Simulation summary

1. monoclinic Hf$_2$TiSnS$_4$Se$_4$ (#8): PBE+D3(BJ) mean distance from Sn to its 6 nearest neighbours 2.653 Å, mean distance from Ti to its 6 nearest neighbours 2.527 Å
2. monoclinic Pb$_3$ZrSn$_2$O$_9$ (#8): PBEsol mean distance from Sn to its 6 nearest neighbours 2.066 Å
3. orthorhombic SnSiGe$_2$O$_8$ (#44): PBEsol mean distance from Sn to its 6 nearest neighbours 2.020 Å
4. triclinic TiSnSe$_4$O$_{12}$ (#2): PBEsol mean distance from Sn to its 6 nearest neighbours 2.067 Å
5. orthorhombic SnPb$_3$SSe$_2$Te (#47): PBEsol mean distance from Sn to its 6 nearest neighbours 3.026 Å
6. Sn4S5Se2Te (Cm): PBE mean distance from Sn to its 6 nearest neighbours 2.691 Å
7. Pb3ZrHfSnO9 (Cm): PBEsol mean distance from Sn to its 6 nearest neighbours 2.067 Å, mean distance from Hf to its 6 nearest neighbours 2.081 Å
8. monoclinic Sn$_2$GeSiO$_8$ (#6): PBEsol mean distance from Sn to its 6 nearest neighbours 2.042 Å
9. monoclinic Sn$_3$GeO$_8$ (#10): PBEsol mean distance from Sn to its 6 nearest neighbours 2.060 Å
10. monoclinic Cd$_2$HfSnO$_6$ (#8): PBEsol mean distance from Sn to its 6 nearest neighbours 2.106 Å, mean distance from Hf to its 6 nearest neighbours 2.113 Å
11. orthorhombic SnGeSi$_2$O$_8$ (#71): PBEsol mean distance from Sn to its 6 nearest neighbours 2.010 Å
12. HfSn3O8 (C2/m): LDA mean distance from Sn to its 6 nearest neighbours 2.059 Å
13. SnSi3O8 (P2): r²SCAN mean distance from Sn to its 6 nearest neighbours 2.021 Å, mean distance from Si to its 6 nearest neighbours 1.807 Å
14. orthorhombic Sc$_2$SnGeSb$_2$Te$_8$ (#21): PBEsol mean distance from Sn to its 6 nearest neighbours 3.086 Å